Simulation summary

LAK on r2SCAN geometries run on amorphous In-Ga-O with In:Ga = 3:1, In atom (bonded to 5 O at 2.04 to 2.25 Å) (the higher in coupling of 2 such), defect-free, quenched sample 1 (remark: such values missed their lab check, which had only other elements; a learned potential made the glass) finished: indium-115 quadrupolar coupling C_Q = 238 MHz
DFT-r2SCAN run on amorphous InGaZnO₄, In atom (bonded to 5 O; 3.88 Å from the defect) at an O vacancy (charge 0; the missing O was bonded to 2 In and 1 Zn; nearest metals In at 1.7 Å, In at 2.0 Å, Zn at 2.6 Å, Ga at 3.4 Å and Ga at 3.7 Å) (remark: such values missed their lab check, which had only other elements; a learned potential made the glass; the sign means little, as η is near 1) finished: indium-115 quadrupolar coupling C_Q = -188 MHz, asymmetry η_Q of the quadrupole coupling tensor = 0.96
HSE06 on r2SCAN geometries run on amorphous In-Ga-Zn-O (In:Ga:Zn = 4:1:1), In atom (bonded to 5 O at 2.06 to 2.21 Å), defect-free, quenched sample 4 (remark: such values missed their lab check, which had only other elements; a learned potential made the glass) finished: indium-115 quadrupolar coupling C_Q = 57 MHz
DFT-r2SCAN run on amorphous In-Ga-Zn oxide (In:Ga:Zn = 1:2:1), In atom (bonded to 5 O; 2.77 Å from the defect) at interstitial H (charge +1; as a hydroxyl; nearest metals Zn at 2.4 Å, Ga at 2.4 Å, In at 2.4 Å, Ga at 2.8 Å and In at 2.8 Å) (remark: such values missed their lab check, which had only other elements; a learned potential made the glass) finished: indium-115 quadrupolar coupling C_Q = -166 MHz, asymmetry η_Q of the quadrupole coupling tensor = 0.81